Calculated properties

When Ba₅Bi₃ (P6₃/mcm) is calculated with r²SCAN+rVV10, the distance to the next valence band of its spin is 0.01 eV.
When FeNiCu (Imm2) is calculated with r²SCAN + spin-orbit coupling, the orbital moments (spins along b, Fe) is 0.056 μB and the orbital moments (spins along c, Fe) is 0.058 μB.
We ran r²SCAN + spin-orbit coupling on n-type conduction in HfGeTe (P4/nmm) (remark: The undoped crystal's own electrons and holes change the coefficient by 10 μV/K or more up to 10²¹ per cm³ at 300 K, up to 10²¹ at 600 K and up to 10²¹ at 900 K, and the second set's often at heavier doping and lower temperature too. Those values, of which some even have their sign reversed, hang on the overlap, and on giving electrons and holes the same relaxation time. r2SCAN can close a real gap. HSE06 gives these bands no gap) and found that its Seebeck coefficient at 600 K (doping 1e+20 per cm³) is -4 μV/K.
We ran r²SCAN+rVV10 on Ba₆IrN (C2/m) and found that its states at Fermi level with spin-orbit coupling is 0.57 per eV per atom.
When MgRh₂O₄(100) [Fd3̄m]/BiOF(001) [P4/nmm] is calculated with r²SCAN+rVV10, the work of separation is 0.90 J/m² and the interface dipole is 0.28 eV.
We ran DFT-r2SCAN on Ca3Rh2Ge3O12 (Ia-3d) (at 600 K) and found that its lattice thermal conductivity is 4.6 W/(m K), its isotopically pure lattice thermal conductivity is 4.6 W/(m K), its lattice thermal conductivity in 100 nm grains is 3.6 W/(m K), its lattice thermal diffusivity is 1.4 mm²/s, its isochoric heat capacity is 3.22 MJ/(m³ K) and its heat capacity weighted anharmonic linewidth percent of frequency is 2.4.
When MnIr₅Al₄ (P4/mmm) is calculated with r²SCAN + spin-orbit coupling, the magnetic anisotropy constant is -0.54 MJ/m³ and the magnetic anisotropy energy is -0.46 meV per magnetic atom.
We ran DFT-HSE06 on antisite zinc on the germanium sublattice (Zn_Ge) in stannite-type copper zinc germanium selenide (remark: further charges may be stable) and found that its zero phonon line (electron capture at charge -1) is 0.50 eV, its relaxation energy (electron capture at charge -1) is 0.09 eV, its emission peak if radiative (electron capture at charge -1) is 0.41 eV and its emission width at 300 K (electron capture at charge -1) is 0.16 eV.
We ran r²SCAN + spin-orbit coupling on Zr8FeRh3 (C222) and found that its orbital moments (spins along b, Fe) is 0.053 μB and its orbital moments (spins along c, Fe) is 0.049 μB.
When La₆NiIn₂ (P6̄2m) is calculated with DFT-r2SCAN, the quadrupole coupling size (In) is 272 MHz and the highest NQR line (In) is 45.3 MHz.
We ran r²SCAN+rVV10 on GaGeAsS (P3m1) and found that its rms displacement at 298 K (Ga, c) is 0.125 Å, its rms displacement at 298 K (Ga, perpendicular to c) is 0.098 Å, its rms displacement at 298 K (Ge, c) is 0.124 Å, its rms displacement at 298 K (Ge, perpendicular to c) is 0.095 Å, its rms displacement at 298 K (As, c) is 0.118 Å and its rms displacement at 298 K (As, perpendicular to c) is 0.100 Å.
When positive charge carriers (holes) in bismuth(III) oxide (Bi₂O₃) (Pbcn) is calculated with r²SCAN + spin-orbit coupling, the highest power factor over relaxation time (600 K) is 24 ×10¹⁰ W/(m K² s) and the highest power factor over relaxation time (900 K) is 31 ×10¹⁰ W/(m K² s).